Simulation summary

At the DD-PBE0 on HSE06 geometries level, an In vacancy (V_In) in bixbyite indium oxide in No. 206 (charge -2, spin 1/2, on the In site with 6 O at a mean 2.19 Å, about C1 symmetry, nucleus: In with 6 O at 2.15 to 2.20 Å, 2.2 Å from the atom with the most spin) (remark: this charge is never the stable one) shows a CQ(¹¹⁵In) of 171 MHz and a spin density integrated over the atom's Voronoi cell of -0.006 electrons.
At the r2SCAN on HSE06 geometries level, Cr at the Ga position (Cr_Ga) in InGaZnO4 (IGZO) in No. 10 (Ga and Zn ordered in rows, charge +2, spin 1/2, about Cs symmetry, nucleus: In with 6 O at 2.14 to 2.40 Å, 3.61 Å from the atom with the most spin) shows a CQ(¹¹⁵In) of 241 MHz and a spin density integrated over the atom's Voronoi cell of 0.000 electrons.